## clean (111) surface of copper, surface Cu atom (bonded to 9 Cu, and to Br of the adsorbate; level with the adsorbate-free surface's top heavy atom; one of 10 alike) beside reacted GeBr4 (split into Br2Ge (on Cu) and 2 × Br (on Cu)), adsorbed at a surface density of 1.14 × 10¹⁴ per cm²
r2SCAN ΔSCF on r2SCAN+rVV10 geometries results
remark: its lab check passed, but had no case like this; other products may be lower
BE(Cu 2p3/2) relative to the Fermi edge with single-line experimental calibration: 932.63 eV
XPS chemical shift of Cu 2p3/2 from the substrate component: -0.18 eV
ΔBE_initial(Cu 2p3/2) vs. substrate peak: -0.34 eV
core-hole screening contribution to the Cu 2p3/2 BE shift relative to the substrate signal: 0.16 eV